With PET-OMat-S (machine-learned potential), we obtain for Al₃Cu₂Eu [#191] a ΔHf of -0.36 eV/atom.
With DFT-PBEsol, we obtain for MnW₅ [#65] a ΔHf of 0.09 eV/atom.
Calculations on Sn2Ge3C [Cm] with SevenNet-0 (machine-learned potential) (remark: doubtful: it relaxed to a cell whose proportions differ from the given one's by over 8%) yield a lowest ω_opt(Γ) (< 0 if imaginary) of 49.97 1/cm.
With DFT-r2SCAN, we obtain for Nb₂Ta₂C₅ [#8] (under biaxial strain of -2.4% in the (001) plane) an electronic density of states near the Fermi level (within about 0.2 eV) of 0.352 states/eV per atom, an E_strained − E_unstrained of 26.37 meV per atom and a ⟨σ∥⟩ (tension positive) of -14.97 GPa.
With rVV10, we obtain for C₁₀H₈BrP₃O₂ [#11] a lowest ω_opt(Γ) (< 0 if imaginary) of -76.43 1/cm.
Calculations on Ba2Ga3Al4Ge [P-4m2] (+4.5% biaxial strain in the (001) plane) with HSE03 yield an average volume per atom of 24.3 Å³/atom.
With PET-OMat-S (machine-learned potential), we obtain for Al₂In₃P₂Sb₃ [#160] a polycrystalline shear modulus in the Voigt-Reuss-Hill approximation of 25.42 GPa, a VRH-averaged elastic modulus E of 64.88 GPa, a C11 of 84.79 GPa, a C12 of 31.20 GPa, a C13 of 26.58 GPa and a C33 of 96.90 GPa.
With mBJ, we obtain for CdAgCsS₂ [#119] a hole effective mass (harmonic mean over directions) of 1.158 m_e and a median photon energy hν for optical transitions of 6.851 eV.
Calculations on CBrN [#160] with HISS+SOC yield a calculated electronic band gap of 7.36 eV.
Calculations on VCr₃MgTe₈ [#160] with PBEsol+DMFT yield a calculated electronic band gap of 0.00 eV.
Calculations on AlMgYLa [#99] with PET-OMat-S (machine-learned potential) yield a compression modulus of 42 GPa.
With PBEsol+DMFT, we obtain for FeCo3Ni [Pmm2] (on the lattice of IrCo3Ni) a largest paramagnetic-state d-shell local moment at long times of 2.009 Bohr magnetons and a largest instantaneous d-shell magnetic moment of 2.494 Bohr magnetons.
Calculations on PtSnTe₄ [#12] with MS2 yield an electronic density of states near the Fermi level (within about 0.2 eV) of 0.159 states/eV per atom.
With DFT-HSE06, we obtain for AuMn₄C₂As [#187] (remark: doubtful) a ΔHf of 0.19 eV/atom.
With HISS, we obtain for MoBr4 [C2/m] (-0.8% uniaxial strain along [001]) a net spin moment of 0.20 μ_B/atom.
With PET-OMAD-S (machine-learned potential), we obtain for Hg₂MgS₃ [#8] (Cm site ordering) an average volume per atom of 24.3 Å³/atom.
With DFT-PBEsol, we obtain for Al₆GaNAs₆ [#8] (-2.4% uniaxial strain parallel to [100]) an average volume per atom of 20.4 Å³/atom.
With MACE-MPA-0+D3(BJ) (machine-learned potential), we obtain for C₄H₆N₄O₄ [#148] (at 6 gigapascals) (remark: without LO-TO splitting) a maximum zone-center phonon frequency (no LO-TO splitting) of 3422 1/cm.
With LAK, we obtain for Ba₅P₄ [#64] (remark: doubtful: it includes the strain energy of another functional's geometry) a ΔHf of -1.20 eV/atom.
With DFT-PBEsol, we obtain for CaPb2Hf3O9 [Cmmm] an average volume per atom of 13.8 Å³/atom.
Calculations on VTlCsF₂Br₄ [#119] with WC yield a maximum atom-resolved spin moment of 0.921 Bohr magnetons.
With mBEEF, we obtain for Fe₅Cr₃ [#65] (under biaxial strain of +2% in the (001) plane) (remark: doubtful) an electronic density of states near the Fermi level (within about 0.2 eV) of 0.845 states/eV per atom, a DOS spin polarization near EF of -41.46 % and a maximum atom-resolved spin moment of 2.465 Bohr magnetons.
Calculations on Ca2IrGaO6 [C2/m] (-0.75% biaxial strain in the (010) plane) with DFT-PBEsol yield an average volume per atom of 11.2 Å³/atom.
Calculations on MoWFe2As4 [Pm] with DFT-r2SCAN yield an average volume per atom of 15.5 Å³/atom.